Computed values

Mg2Sc2MoWO8 in C2/m by GGA-PBEsol (remark: not the ground state) => bulk modulus B0 169 GPa
TaNiSi4 in R-3m by GGA-PBEsol => bulk modulus B0 162 GPa
Ba2TiMn3As4O2 in Fmmm by GGA-PBEsol (remark: not the ground state) => bulk modulus B0 75 GPa
Ti2PdN in P63/mmc by GGA-PBEsol => bulk modulus B0 204 GPa
In2GaAl2Sb5 in R3m by PET-OMat-S (machine-learned potential) => bulk modulus B0 42 GPa
Ti6ZnSi in Pm-3 by HSE06 hybrid DFT => bulk modulus B0 130 GPa
ordered Al2Se0.5S2.5 in P1 by PET-OMAD-S+D3(BJ) (machine-learned potential) => bulk modulus B0 40 GPa
CdLaAg2 in R-3m by HSE06 hybrid DFT => bulk modulus B0 56 GPa
RuPt in P4/mmm by GGA-PBEsol => bulk modulus B0 320 GPa
MnPt5 in P4/mmm by MACE-MPA-0 (machine-learned potential) (remark: not the ground state) => bulk modulus B0 232 GPa
PdAgCu in P3m1 by GGA-PBEsol => bulk modulus B0 160 GPa
TiRhNi2 in I4/mmm by GGA-PBEsol => bulk modulus B0 223 GPa
Ga6AsP3Sb2 in P1 by PET-MAD-S 1.6+D3(BJ) (machine-learned potential) => bulk modulus B0 67 GPa
Ru3AlNi2 in P3m1 by r2SCAN meta-GGA => bulk modulus B0 248 GPa
BeCuP in P63mc by GGA-PBEsol => bulk modulus B0 88 GPa
KMgN3O6 in R3 by SevenNet-0 (machine-learned potential) => bulk modulus B0 22 GPa